Simulation summary

compound; system; theory; remark; result
Si (silicon); substitutional Te, q = +1, S = 1/2, n_def = 1 × 10²⁰ cm⁻³, no scattering by free electrons or holes; HSE06 (partly with r2SCAN force constants) + T-matrix and Boltzmann transport; "the same calculation in r2SCAN missed its lab check on dopants that give free carriers; leaves out scattering by the defect's spin or reorientation; from a small supercell, whose images affect the defect strongly"; "mean phonon-defect scattering rate from the force-constant change alone (1 THz) 0.19 ns⁻¹; mean phonon-defect scattering rate from the force-constant change alone (1.5 THz) 1.1 ns⁻¹; mean phonon-defect scattering rate from the force-constant change alone (2 THz) 4.4 ns⁻¹; mean phonon-defect scattering rate from the force-constant change alone (3 THz) 91 ns⁻¹; mean phonon-defect scattering rate from the force-constant change alone (4 THz) 110 ns⁻¹; mean phonon-defect scattering rate from the force-constant change alone (6 THz) 68 ns⁻¹"
clean (0001) surface of ruthenium; "reaction RuO4 → RuO3* + O* at a full inhibitor layer of thiophene (bound by thiophene → C4H4S*; 2.5 per nm²), A = 1.57 nm² per cell"; r2SCAN+rVV10; an unconfirmed saddle; "reacting Ru-O distance at the transition state (shorter of two) 1.97 Å; reacting Ru-O distance at the transition state (longer of two) 2.38 Å"